Simulation summary

compound & symmetry & system & theory & remark & result \\
\hline
gas-phase ion-pair formation e⁻ + NbCl5(PMe3) → NbCl5⁻ + PMe3⁺ + e⁻ & - & - & B2GP-PLYP-D3(BJ)//ωB97X-D3(BJ) & not checked against measurements & thermodynamic threshold energy at 0 K 6.10 eV \\
monoclinic ZrO2 & P21/c & C on O's site next to Nb on Zr's site, charge 0, spin 1/2, on the O site with 4 Zr at a mean 2.21 Å, about C1 symmetry, nucleus: Nb with 6 O at 1.94 to 2.33 Å and 1 C at 2.01 Å, part of the defect, 2.01 Å from the atom with the most spin & PBEsol on HSE06 geometries & not checked against measurements; this charge is never the stable one & ⁹³Nb quadrupole coupling constant e²Qq/h 96.6 MHz \\
low-cristobalite SiO$_{2}$ (101) facet terminated by single silanols at 4.9/nm² & - & I atom (bonded to B; one of 3 alike) of intact adsorbed BI3, at a coverage of 0.61/nm² & PBEsol ΔSCF on r²SCAN+rVV10 geometries & its lab check passed, but had no case like this & BE(I 3d5/2) relative to E$_{vac}$ of the surface prior to adsorption (single-line experimental calibration) 625.61 eV \\
zinc blende GaAs & - & Pd on the Ga site (PdGa), total spin moment of 3 μB in the 0 charge state and 2 μB in the -1 charge state & DD-r²SCAN & the spin is unsure; such barriers missed their lab check, and real ones can be far lower & activation barrier for capture of an electron at charge 0, Marcus model 0.70 eV; Marcus barrier for valence-band hole capture by the -1 charge state 0.35 eV \\